Task: estimate the r2SCAN meta-GGA result for (Sr, Hf)-codoped w-AlN with Sr on 12.5% and Hf on 12.5% of cation sites (zero pressure, one Al₃₆Sr₆Hf₆N₄₈ SQS).
Answer: v_L along c at constant D 7.71 km s⁻¹

Task: estimate the r2SCAN meta-GGA result for wurtzite AlN with Ga on 4.17% of the cation sites and Gd on 4.17% of the cation sites (stress-free, one quasi-random Al44Ga2Gd2N48 cell).
Answer: v_L along c at constant D 10.16 km s⁻¹

Q: What does HSE06 hybrid DFT give for wurtzite-type Zn₀.₆₇Mg₀.₃₃O containing Ga at 8.33% of cation sites and charge-balancing cation vacancies at 4.17% of cation sites (zero pressure, one Zn₂₆Mg₁₆Ga₄O₄₈ SQS) (remark: not checked against measurements)?
A: The v_L along c at constant D is 6.40 km s⁻¹.